Simulation summary

crystal	space group	theory	calculated band gap [eV]
AgCaAsS4	I-4	revPBE0	3.5
In2CaSi2	C2/m	HSE06	0.0